Computed values

formula, space group, case, functional, substitution energy [eV]
CaPdCuZn, R3m, "Sr_Ca defect, 1-in-8 replacement", DFT (PBEsol), 0.1